Task: estimate the DFT-PBEsol result for a (010)-oriented surface of magnesium nickel arsenide (MgNi₂As) in Cmcm, orthorhombic (slab thickness = 9.6 Å).
Answer: near-Fermi-level density of states (DOS, window half-width ≈ 0.2 eV) 0.338 states/eV per atom

Task: estimate the HSE12 result for the neutral zirconium vacancy (site 2 of 3) in ordered Hf₀.₃₇₅Zr₀.₆₂₅N in P-1, triclinic (32 atoms per supercell).
Answer: near-Fermi-level density of states (DOS, window half-width ≈ 0.4 eV) 0.217 states/eV per atom

Q: What does DFT-PBEsol give for BaSrIrGa intermetallic in Cm, monoclinic?
A: The bulk elastic modulus is 24 GPa.

Q: What does sX-LDA give for a (11-20)-oriented surface of sodium lutetium selenide (NaLuSe₂) in R-3m, rhombohedral (slab thickness = 6.0 Å)?
A: The calculated smallest direct gap is 1.859 eV.

Task: estimate the DFT-PBEsol result for niobium chromium silicide (Nb₂Cr₃Si) in P6₃/mmc, hexagonal.
Answer: C33 431.0 GPa, C44 122.9 GPa and Voigt-Reuss-Hill Poisson ratio ν_VRH 0.281

Task: estimate the vdW-DF-C09 result for Ga₄NP₂As in P3m1, trigonal.
Answer: near-Fermi-level density of states (DOS, window half-width ≈ 0.4 eV) 0.061 states/eV per atom

Q: What does DFT (r2SCAN) give for the neutral uranium vacancy in UPdGa intermetallic in P31m, trigonal (27 atoms per supercell)?
A: The near-Fermi-level density of states (DOS, window half-width ≈ 0.4 eV) is 0.972 states/eV per atom, the spin polarization P close to the Fermi level is 46.21 %, the total spin magnetic moment of the cell is 19.93 μB and the maximum local spin moment is 2.408 μB.

Q: What does HSE12s+SOC give for ordered AlAs₀.₂Sb₀.₈ in Imm2, orthorhombic?
A: The calculated smallest direct gap is 1.472 eV and the directionally averaged hole effective mass (harmonic mean) is 0.205 m₀.

Task: estimate the DFT-PBEsol result for substitutional platinum on the titanium site (site 3 of 4) in titanium vanadium oxide (TiVO₃) in P1, triclinic (site fraction 1/8) (remark: not the ground state; doubtful: two programs disagree under PBEsol).
Answer: energy of substitution 6.8 eV

Q: What does r2SCAN+SOC give for CoGa2Al6 in P31m?
A: The near-Fermi-level density of states (DOS, window half-width ≈ 0.4 eV) is 0.269 states/eV per atom.

Q: What does DFT (r2SCAN) give for Co substituting for Ni (4-fold site) in AuNi5Te8 in I-4m2 (1 in 10)?
A: The energy of substitution is 0.7 eV.

Q: What does LDA+SOC give for a (001)-oriented surface of InSn₂ intermetallic in I4/mmm, tetragonal (slab thickness = 7.4 Å)?
A: The work function is 4.2 eV.

Q: What does DFT (r2SCAN) give for ordered Zn₀.₂Hg₀.₈Se₀.₂Te₀.₈ in P1, triclinic?
A: The formation energy referenced to the I-4 phases of Zn₅SeTe₄ and Hg₅SeTe₄ is 2.926 meV/atom.

Task: estimate the DFT-PBEsol result for a (10-11)-oriented surface of ytterbium silicide (Yb₅Si₃) in P6₃/mcm, hexagonal (slab thickness = 9.5 Å).
Answer: surface energy σ 1.0 J/m^2

Q: What does DFT-PBEsol give for substitutional chromium on the niobium site (6-fold site) in niobium silicide (Nb₃Si₂) in P4/mbm, tetragonal (site fraction 1/18)?
A: The near-Fermi-level density of states (DOS, window half-width ≈ 0.4 eV) is 0.628 states/eV per atom, the spin polarization P close to the Fermi level is 6.65 %, the total spin magnetic moment of the cell is 2.338 μB and the maximum local spin moment is 1.706 μB.

Q: What does DFT-PBEsol give for rubidium strontium chromium oxide (Rb₂SrCr₂O₈) in R-3m, rhombohedral?
A: The electron effective mass m* is 2.64 m₀.

Task: estimate the DFT-PBEsol result for Sn substituting for Sb (site 2 of 3) in Ba2PdCu3Sb4 in C222 (1 in 12) (remark: doubtful).
Answer: energy of substitution 0.1 eV

Task: estimate the HISS+SOC result for a (010)-oriented surface of ordered In₀.₈Ga₀.₂P₀.₈Sb₀.₂ in Imm2, orthorhombic (slab thickness = 4.2 Å) (remark: doubtful: it includes the strain energy of another functional's geometry).
Answer: surface energy σ 0.5 J/m^2

Task: estimate the DFT-PBEsol result for a (100)-oriented surface of uranium copper silicide (UCu₂Si₂) in I4/mmm, tetragonal (slab thickness = 7.8 Å).
Answer: surface energy σ 2.1 J/m^2

Q: What does hybrid DFT (HSE06) give for ordered Mg₀.₅Cd₀.₅SiP₂ in I-4, tetragonal?
A: The calculated largest energy gap near the Fermi level is 2.130 eV and the calculated occupied-unoccupied gap is 2.130 eV.

Q: What does DFT (LDA) give for substitutional arsenic on the phosphorus site in a sheet of AgP₂F₁₂ (site fraction 1/6) (remark: doubtful: the average over energy may be far from the value at the Fermi level itself, and can even change the other way)?
A: The near-Fermi-level density of states (DOS, window half-width ≈ 0.4 eV) is 0.218 states/eV per atom.

Q: What does DFT-PBEsol give for the (10-10) surface of Nb6C5N in P-31m (9.2 Å film)?
A: The near-Fermi-level density of states (DOS, window half-width ≈ 0.2 eV) is 0.594 states/eV per atom.

Q: What does PET-OMAD-S+D3(BJ) (machine-learned potential) give for a neutral Sb vacancy (site 1 of 6) in BiInSb6Te12 in P1 (40-atom cell, from the pure elements)?
A: The E_form is 1.3 eV.

Q: What does PET-OMat-S (machine-learned potential) give for a (100)-oriented surface of AuCu₅ intermetallic in Cmmm, orthorhombic (slab thickness = 5.5 Å)?
A: The surface energy σ is 1.4 J/m^2.

Q: What does MS0 give for the neutral cobalt vacancy in IrCoCu₂Al₆ intermetallic in P3m1, trigonal (40 atoms per supercell)?
A: The near-Fermi-level density of states (DOS, window half-width ≈ 0.4 eV) is 0.264 states/eV per atom.

Q: What does DFT-PBEsol give for substitutional nitrogen on the oxygen site (site 3 of 3) in Ag₉Ge₂O₈I in C2/m, monoclinic (site fraction 1/16)?
A: The near-Fermi-level density of states (DOS, window half-width ≈ 0.4 eV) is 0.322 states/eV per atom.

Task: estimate the optB88-vdW result for lithium yttrium lutetium sulfide (Li₂YLuS₄) in I-4m2, tetragonal.
Answer: bulk elastic modulus 59 GPa

Q: What does TM give for Te substituting for Se in 1T-VSe2 in P-3m1 (1 in 18) (remark: doubtful: it includes the strain energy of another functional's geometry)?
A: The energy of substitution is 0.6 eV.

Q: What does N12 give for Ir₄P₃N₅ in P1, triclinic?
A: The formation energy referenced to the P21/c phases of IrN₂ and IrP₂ is 65.24 meV/atom.

Q: What does MACE-MPA-0 (machine-learned potential) give for the neutral silicon vacancy in calcium zinc silicide (CaZnSi) in P6₃/mmc, hexagonal (54-atom cell, chemical potentials of the pure elements)?
A: The E_form is 1.7 eV.

Q: What does DFT (r2SCAN) give for magnesium vanadium fluoride (MgVF₆) in R-3, rhombohedral?
A: The unit-cell parameter a is 5.111 Å and the c-axis lattice parameter is 13.29 Å.

Q: What does rev-vdW-DF2 give for ordered Hf₀.₅Zr₀.₅PtS₄ in P2/m, monoclinic?
A: The calculated band gap is 0.6 eV.